Calculated properties

formula, system, functional, remark, result
bare Co(0001), "reaction MoCl3* → MoCl2* + Cl* (further dissociation; following MoCl5 → MoCl4* + Cl* and then MoCl4* → MoCl3* + Cl*; the grafted Mo is bonded to five Co of the surface), 0.84 nm² cell", r²SCAN+rVV10, the reference surface isn't in its lowest form, d(Mo–Cl) at the TS (bond cleaved) 2.96 angstrom; lower bound on the size of the imaginary frequency along the reaction coordinate at the TS 95 cm^-1
bare TiN(100) surface, "reaction MoCl5 → MoCl4* + Cl* (dissociative adsorption), in-plane supercell area 1.16 nm²", r²SCAN+rVV10, its electronic state is in doubt, d(Mo–Cl) at the TS (bond cleaved) 3.46 angstrom; lower bound on the size of the imaginary frequency along the reaction coordinate at the TS 64 cm^-1
"chlorinated monoclinic HfO2(-111), with 2.3 terminal Cl and 6.9 bridging Cl per nm²", "reaction Cl* + MoOCl4 → MoOCl5* (bound by one of its O in the place of that Cl), 1.31 nm² cell", r²SCAN+rVV10, includes the strain of a crowded layer, Mo–Cl separation at the saddle point for the bond that forms 2.62 angstrom; O–Hf separation at the saddle point for the bond that forms 2.75 angstrom; dTS(Cl–Hf) of the bond cleaved in the reaction 2.71 angstrom; lower bound for the imaginary normal-mode frequency of the first-order saddle point 60 cm^-1; zero-point correction to the activation energy measured from the separated reactants 0.02 eV
Mo(110) with 3.6×10¹⁴ cm⁻² Cl adsorbed on the terrace, "etch step *MoCl3 + *Cl → MoCl4(g) (the Mo is an adatom, and takes Cl from the terrace), 1.12 nm² slab cell", r²SCAN+rVV10, -, "interatomic Mo-Cl distance in the activated complex (bond made by the reaction) 3.25 angstrom; Mo-Cl distance at the transition state, a bond that the reaction breaks, shorter of two 3.30 angstrom; r‡(Mo-Cl), longer of two cleaved bonds 3.64 angstrom; lower bound on the barrier's imaginary frequency along the reaction coordinate at the transition state 131 cm^-1"